[PBE+U] MnFeO2F2 in Pmc2_1: lattice constant a = 3.209 Å, lattice constant b = 6.568 Å, lattice constant c = 6.438 Å
[PBEsol] MnNi5Ga6 in Immm, -2% equibiaxial strain in (001) (remark: not the ground state): lattice constant a = 3.920 Å, lattice constant b = 5.815 Å, lattice constant c = 12.33 Å, density = 9.056 g/cm³, mean distance to the nearest neighbour = 2.438 Å, shortest distance from Ga to its first shell of neighbours = 2.422 Å
[r2SCAN] V3WCN2 in Imm2, +1.2% biaxial strain in the (010) plane: lattice constant a = 4.150 Å, lattice constant b = 4.126 Å, lattice constant c = 8.307 Å, density = 8.794 g/cm³, mean distance to the nearest neighbour = 2.048 Å, shortest distance from N to its first shell of neighbours = 2.056 Å
[PBEsol] IrNi5 in P-62m, +0.75% equibiaxial strain in (0001): lattice constant a = 4.366 Å, lattice constant c = 4.081 Å, density = 11.97 g/cm³, mean distance to the nearest neighbour = 2.504 Å, shortest distance from Ni to its first shell of neighbours = 2.502 Å, longest distance from Ni to its first shell of neighbours = 2.547 Å